Calculated properties

At the GGA-PBEsol level, the (010) surface of LiPrO2 (P21/c) (6.0 Å film) shows a work function φ of 1.98 eV.
According to TASK, the intermetallic MgAgCu(001) surface (P4/nmm) (10.0 Å slab) has a work function φ of 3.35 eV.
At the MACE-MPA-0 (machine-learned potential) level, a selenium atom occupying a sulfur lattice site (next to 2 Cd and 2 Mg) in ordered Mg0.25Cd0.75S (P-4m2) (1-in-16 replacement) shows a substitution energy E_sub of 0.22 eV.
At the GGA-PBEsol level, a manganese atom occupying a vanadium lattice site in intermetallic V4Al5 (I4/mmm) (1-in-12 replacement) shows a substitution energy E_sub of 0.34 eV.
At the r²SCAN level, a hafnium atom occupying a scandium lattice site in intermetallic Sc4RuIr3 (I4/mmm) (1-in-16 replacement) shows a substitution energy E_sub of -0.31 eV.
According to MACE-MPA-0 (machine-learned potential), the intermetallic NbRuAu(100) surface (Cmcm) (4.6 Å slab) has a surface formation energy of 1.76 J/m^2.
According to r²SCAN, a tellurium atom occupying a bromine lattice site (3-fold site) in Rb2PoBr6 (I4/m) (1-in-24 replacement) has a total spin moment ms of the cell of 1 μ_B and a maximum site-projected spin moment of 0.595 μ_B.
At the r2SCAN+SOC level, a neutral Nb vacancy in Nb2RhAl3 (P63/mmc) (36-atom cell, from the pure elements) shows an E_f of 3.57 eV.
At the GGA-PBEsol level, a potassium atom occupying a strontium lattice site in intermetallic SrCa2YPt (P2/m) (1-in-6 replacement) shows a unit-cell edge length a of 5.424 Å, a b-axis lattice constant of 5.686 Å, a length of lattice vector c of 5.687 Å, an average distance from the impurity site to the 12 nearest atoms of 3.995 Å and a per-atom volume change ΔV/V0 of 0.423 %.
According to HSE, intermetallic Ta4Re3Ir (Pmmm) has a theoretical bandgap energy of 0.00 eV.
According to HSE, a neutral nitrogen vacancy (site 1 of 2) in In6N2P3Sb (Pm) (24-atom supercell, referenced to the pure elements) (remark: doubtful: it includes the strain energy of another functional's geometry) has an E_f of -0.11 eV.
At the HSE level, the ordered Rb0.5K0.5Au(010) surface (Amm2) (4.7 Å slab) shows a theoretical bandgap energy of 0.42 eV.
According to GGA-PBEsol, YHOSe (P2_1/m) has a theoretical direct band gap of 2.675 eV.
At the LDA level, the (010) facet of CdZn2Se3 (cadmium zinc selenide) (Cc) (12.3 Å slab) shows an electron affinity of 4.56 eV.
At the r2SCAN+D4 level, the intermetallic Cu2In(001) surface (Cmcm) (8.5 Å slab) shows a theoretical bandgap energy of 0.00 eV.
At the GGA-PBEsol level, the intermetallic Ti2ZnAl3(100) surface (Cmmm) (3.8 Å slab) shows a work function φ of 4.13 eV.
At the r²SCAN level, a phosphorus atom occupying an oxygen lattice site in Cu6ZnO8 (copper zinc oxide) (I4/mmm) (1-in-16 replacement) shows a substitution energy E_sub of 2.74 eV.
According to LDA, a hafnium atom occupying a niobium lattice site in 2H-NbSe2 (1-in-8 replacement) (remark: doubtful: the cells may differ in a second way, such as a distortion that only some of them made, so their differences needn't come from the stated change) has a N(E) within ~0.4 eV of EF of 0.662 states/eV per atom.
According to r2SCAN+rVV10, the (11-20) facet of SrNiSi2 (strontium nickel silicide) (R3m) (7.8 Å slab) has a theoretical bandgap energy of 0.00 eV.
At the HSE level, intermetallic AgIrAu10 (P-1) shows an atomic volume of 17.2 A^3/atom.
At the GGA-PBEsol level, a neutral arsenic vacancy (site 4 of 8) in In3Ga3Al2As8 (indium gallium aluminum arsenide) (R3m) (64-atom supercell, referenced to the pure elements) (remark: doubtful) shows an E_f of 2.03 eV.
According to r²SCAN, a (100) film of ScCoC2 (about 12 Å thick) has a N(E) within ~0.2 eV of EF of 0.241 states/eV per atom.
According to GGA-PBEsol, the MgZn2S2Se(100) surface (Imm2) (11.7 Å slab) has a theoretical bandgap energy of 2.30 eV.
At the PBEsol+DMFT level, the (10-10) facet of Zr3FeAl3Si2 (zirconium iron aluminum silicide) (P-62m) (11.4 Å slab) shows a maximum PM-phase persistent d-shell moment of 0.141 μ_B, a largest unscreened (instantaneous) d-shell local moment of 1.702 μ_B and a quasiparticle mass renormalization of 1.073.
According to GGA-PBEsol, the Sc2GeTe(11-20) surface (R3m) (9.9 Å slab) has a work function φ of 3.99 eV.
According to r²SCAN, an arsenic atom occupying a palladium lattice site (site 2 of 2) in Ni3Ti-type TiPd3 (1-in-36 replacement) has a substitution energy E_sub of 1.35 eV.
According to LDA, the ScAsTe(100) surface (P4/nmm) (7.8 Å slab) has a theoretical bandgap energy of 0.00 eV.
At the SOGGA level, RbMnBr3 (P63/mmc) (remark: not the ground state) shows a ΔHf of -1.26 eV atom⁻¹.
At the HSE level, neutral interstitial iridium in intermetallic IrAl5 (I4/mcm) (Al-rich limit, 48-atom supercell) (remark: doubtful: it includes the strain energy of another functional's geometry) shows an E_f of 1.77 eV.
According to HSE, the (100) facet of RbLi2F3 (rubidium lithium fluoride) (Immm) (5.8 Å slab) has a surface formation energy of 0.39 J/m^2.
According to SOGGA, intermetallic NbMo3Co3 (P-6m2) has a ΔHf of -0.09 eV atom⁻¹.
According to PBEsol+DMFT, a cadmium atom occupying an iridium lattice site in L12 NbIr3 (1-in-24 replacement) has a maximum PM-phase persistent d-shell moment of 0.093 μ_B and a largest unscreened (instantaneous) d-shell local moment of 1.696 μ_B.